With PBE, we obtain for ordered InSb₀.₂₅As₀.₇₅ (space group P-43m) an energy of formation of -0.19 eV/atom.
Calculations on cubic ZrOS(001) (11.5 Å slab) with PBE yield a calculated band gap of 1.97 eV.
Calculations on MoSeTe (space group P6₃mc) with PBE+D3(BJ) yield a mean electron mass of 0.49 m_e.
With MACE-MPA-0+D3(BJ) (machine-learned potential), we obtain for a Ti-for-In substitution in chalcopyrite CuInSe₂ (sublattice concentration 1/8) a substitution energy of -0.65 eV.
With PBEsol, we obtain for ScInO3 (space group R3c) a mean electron mass of 0.39 m_e.
Calculations on RbKCu₂O₄(010) (space group Amm2) (9.4 Å slab) with PBEsol yield an ionization energy of 3.59 eV.
With LDA, we obtain for RhAuPb₄(100) (space group I422) (10.7 Å slab) a surface energy of 0.74 J/m2.
With r2SCAN, we obtain for the (100) surface of RuRh (space group C2) (12.6 Å film) a density of states within about 0.2 eV of the Fermi level of 1.081 states/eV per atom.
With PBEsol, we obtain for PbF₂(111) (space group Fm-3m) (6.8 Å slab) an electron affinity of 2.04 eV.
With PET-MAD-S 1.6 (machine-learned potential), we obtain for ordered In₀.₈Al₀.₂P (space group R3m) an energy of formation of -0.43 eV/atom.
With LDA, we obtain for Si substituting for As in Ca4BiAs (space group I4mm) (1 in 5) (remark: doubtful: the moment doesn't fit the electron count, so bands are partly filled on this k-mesh) a net spin moment of the cell of 0.883 μB and a largest spin moment on one atom of 0.064 μB.
With PET-OMat-S (machine-learned potential), we obtain for CdHgZn₃S₅ (space group R3m) a lowest optical phonon at the zone centre (negative if imaginary) of 27.91 cm⁻¹.
Calculations on a neutral vacancy on the C sublattice in Ge₃Si₂C (space group P3m1) (periodic cell with 24 atoms) with GFN1-xTB (tight binding) yield a density of states within about 0.4 eV of the Fermi level of 0.254 states/eV per atom.
With PBE, we obtain for In substituting for Ge (4-fold site) in gamma-Ge3N4 (space group Fd-3m) (1 in 12) a lattice constant a of 8.409 Å, a mean distance from the doped site to its 4 nearest neighbours of 2.093 Å and a change in volume per atom of 3.561 %.
Calculations on a neutral vacancy on the Si sublattice (site 4 of 4) in TaSiC₂ (space group P3m1) (vs. pure elements, 48 atoms/cell) with PBE (remark: doubtful: it includes the strain energy of another functional's geometry) yield a defect formation energy of 6.96 eV.
Calculations on the (0001) surface of Te (space group P3121) (10.0 Å film) with PW91+SOC (remark: doubtful: it includes the strain energy of another functional's geometry) yield a surface energy of 0.31 J/m2.
With PBEsol, we obtain for K₄HgP₂(11-20) (space group R-3m) (14.0 Å slab) an ionization energy of 2.80 eV.
With PBEsol, we obtain for ZrSiC₂(010) (space group Pmc2₁) (12.5 Å slab) (remark: doubtful: it includes the strain energy of another functional's geometry) a surface energy of 2.10 J/m2.
With MACE-MPA-0+D3(BJ) (machine-learned potential), we obtain for a neutral Mg vacancy (6-fold site) in Mg4ZrTiO8 (space group C2/m) (28-atom cell, from the pure elements) a defect formation energy of 8.02 eV.
With rev-vdW-DF2, we obtain for a sheet of ZrSnS2Se2 (space group P2/m) (1 layer) an energy of formation of -0.80 eV/atom.
With PBE+D3(BJ), we obtain for a sheet of MoReSe4 (space group C2/m) (1 layer) a work function of 4.33 eV.
With rev-vdW-DF2, we obtain for ZrTa₂Nb₃N₆ (space group Pm) a density of states within about 0.4 eV of the Fermi level of 0.273 states/eV per atom.
With PET-OMat-S (machine-learned potential), we obtain for Sb substituting for Te (3-fold site) in a sheet of GeBi2Te4 (1 in 16) a substitution energy of 0.72 eV.
Calculations on In₃PAsSb(100) (space group Imm2) (4.4 Å slab) with PBEsol (remark: doubtful: it includes the strain energy of another functional's geometry) yield a surface energy of 0.47 J/m2.